Calculated properties

At the PBE+U level, GdNiPb (Pnma, no. 62) shows a largest atomic spin magnetic moment of 6.930 μ_B. According to HSE06@PBE, Li2PdH4 (I4/mmm, no. 139) has a calculated energy gap of 2.4 eV. At the DFT-LDA level, Al2PBr (R-3m) (at 1.5 GPa) shows an electronic DOS in a window of about ±0.2 eV centered on the Fermi energy of 0.433 states/eV per atom. At the GFN1-xTB (tight binding) level, TaSi4C5 (P3m1, no. 156) shows an atomic volume of 12 Å3/atom.